r2SCAN+rVV10 run on N2O adsorbed on fluorinated bixbyite In2O3(111) with 10.1 F per nm², coverage 0.56 per nm², intact (remark: one of several forms of this termination) finished: shortest bond from adsorbate O to surface In = 2.46 Å, largest change in N-O bond length on adsorption = 0.016 Å, largest change in N-N bond length on adsorption = -0.008 Å
r2SCAN+rVV10 run on H2O adsorbed on a bare InP(110) slab, coverage 0.68 per nm², intact finished: shortest bond from adsorbate O to surface In = 2.35 Å, largest change in O-H bond length on adsorption = 0.017 Å